Calculated properties

InAg5F8 (I-4), neutral missing silver atom (4-fold site), 28 atoms per supercell, pure elements as reference
functional: r²SCAN
remark: doubtful
defect formation enthalpy ΔH_f: 1.09 eV